Computed values

the second intermediate in the aqueous cleavage of the Si-Si bond of Si(AsH2)(SiH3)(OH)-SiH3 (a cluster model of silicon with arsenic) by HF2⁻, 3 further explicit waters, etchant at 1 mol/L, associative path; at this point: with the bond broken and a new group on the center | ωB97M-V/SMD//B3LYP-D4 | IAO atomic charge at the Si centre: 1.20 e | IAO charge on the leaving Si: -0.20 e | Si-F Wiberg bond order (new bond): 0.58
third transition state in the aqueous cleavage of the Si-Si bond of Si(OH)2F-SiH3 (a cluster model of silicon) by HF2⁻, 3 further explicit waters, etchant at 1 mol/L, associative path; at this point: H transfer | ωB97M-V/SMD//B3LYP-D4 | IAO atomic charge at the Si centre: 2.03 e | IAO charge on the leaving Si: -0.07 e
second intermediate in the aqueous cleavage of the Si-As bond of Si(OH)3-AsH2 (a cluster model of arsenic-doped silicon) by OH⁻, 3 further explicit waters, etchant at 1 mol/L, associative path; at this point: with the bond broken and a new group on the center | ωB97M-V/SMD//B3LYP-D4 | IAO atomic charge at the Si centre: 1.93 e | IAO charge on the leaving As: -0.65 e
the second intermediate in the aqueous cleavage of the Si-Si bond of Si(GeH3)2(OH)-SiH3 (a cluster model of SiGe) by OH⁻, 3 further explicit waters, etchant at 1 mol/L, associative path; at this point: with the bond broken and a new group on the center | ωB97M-V/SMD//B3LYP-D4 | IAO atomic charge at the Si centre: 1.12 e | IAO charge on the leaving Si: -0.25 e
second intermediate in the aqueous cleavage of the Si-Si bond of Si(OH)-Si under the dimer of a nine-atom cage cut from Si(100) and capped with H (a cluster model of silicon) by HF2⁻, 3 further explicit waters, etchant at 1 mol/L, associative path; at this point: with the bond broken and a new group on the center | ωB97M-V/SMD//B3LYP-D4 | IAO atomic charge at the Si centre: 1.16 e | IAO charge on the leaving Si: -0.30 e | Si-F Wiberg bond order (new bond): 0.61
third transition state in the aqueous cleavage of the Si-Si bond of SiH(OH)2-SiH3 (a cluster model of silicon) by HF2⁻, 3 further explicit waters, etchant at 1 mol/L, associative path; at this point: H transfer | ωB97M-V/SMD//B3LYP-D4 | IAO atomic charge at the Si centre: 1.71 e | IAO charge on the leaving Si: -0.07 e
third transition state in the aqueous cleavage of the Si-Si bond of Si(GeH3)2(OH)-SiH3 (a cluster model of SiGe) by F⁻, 3 further explicit waters, etchant at 1 mol/L, associative path; at this point: H transfer | ωB97M-V/SMD//B3LYP-D4 | IAO atomic charge at the Si centre: 1.17 e | IAO charge on the leaving Si: -0.09 e
the third transition state in the aqueous cleavage of the Si-As bond of Si(OH)3-AsH2 (a cluster model of arsenic-doped silicon) by HF2⁻, 3 further explicit waters, etchant at 1 mol/L, associative path; at this point: H transfer | ωB97M-V/SMD//B3LYP-D4 | IAO atomic charge at the Si centre: 1.99 e | IAO charge on the leaving As: -0.48 e
third transition state in the aqueous cleavage of the Si-Si bond of SiH2(OH)-SiH3 (a cluster model of silicon) by F⁻, 3 further explicit waters, etchant at 1 mol/L, associative path; at this point: H transfer | ωB97M-V/SMD//B3LYP-D4 | IAO atomic charge at the Si centre: 1.41 e | IAO charge on the leaving Si: -0.09 e
intermediate in the aqueous cleavage of the Si-Si bond of SiH2(OH)-Si(SiH3)(GeH3)2 (a cluster model of SiGe) by OH⁻, 3 further explicit waters, etchant at 1 mol/L, direct path with no adduct; at this point: with the bond broken and a new group on the center | ωB97M-V/SMD//B3LYP-D4 | IAO atomic charge at the Si centre: 1.37 e | IAO charge on the leaving Si: -0.41 e
the second intermediate in the aqueous cleavage of the Si-Si bond of SiH2(OH)-Si(GeH3)3 (a cluster model of SiGe) by OH⁻, 3 further explicit waters, etchant at 1 mol/L, associative path; at this point: with the bond broken and a new group on the center | ωB97M-V/SMD//B3LYP-D4 | IAO atomic charge at the Si centre: 1.37 e | IAO charge on the leaving Si: -0.36 e
fourth transition state in the aqueous cleavage of the Si-Ge bond of SiHF2-GeH3 (a cluster model of SiGe) by HF2⁻, 3 further explicit waters, etchant at 1 mol/L, associative path; at this point: H transfer | ωB97M-V/SMD//B3LYP-D4 | IAO atomic charge at the Si centre: 1.80 e | IAO charge on the leaving Ge: -0.26 e
second intermediate in the aqueous cleavage of the Si-Si bond of SiH(NH2)2-SiH3 (a cluster model of silicon-rich nitride) by OH⁻, 3 further explicit waters, etchant at 1 mol/L, associative path; at this point: with the bond broken and a new group on the center | ωB97M-V/SMD//B3LYP-D4 | IAO atomic charge at the Si centre: 1.57 e | IAO charge on the leaving Si: -0.28 e | Si-O Wiberg bond order (new bond): 0.79
the third transition state in the aqueous cleavage of the Si-Si bond of SiH2-Si on an edge of a ten-atom cage cut from silicon and capped with H, as on a (100) face (a cluster model of silicon) by OH⁻, 3 further explicit waters, etchant at 1 mol/L, associative path; at this point: H transfer | ωB97M-V/SMD//B3LYP-D4 | IAO atomic charge at the Si centre: 0.88 e | IAO charge on the leaving Si: -0.17 e
third transition state in the aqueous cleavage of the Si-Ge bond of SiH2(OH)-Ge(GeH3)3 (a cluster model of SiGe) by F⁻, 3 further explicit waters, etchant at 1 mol/L, associative path; at this point: H transfer | ωB97M-V/SMD//B3LYP-D4 | IAO atomic charge at the Si centre: 1.42 e | IAO charge on the leaving Ge: -0.27 e
third transition state in the aqueous cleavage of the Si-Si bond of SiH2(SiH3)-SiH3 (a cluster model of silicon) by OH⁻ with N(CH3)4⁺, 3 further explicit waters, etchant at 1 mol/L, its parts already together, associative path; at this point: H transfer | ωB97M-V/SMD//B3LYP-D4 | IAO atomic charge at the Si centre: 0.83 e | IAO charge on the leaving Si: -0.09 e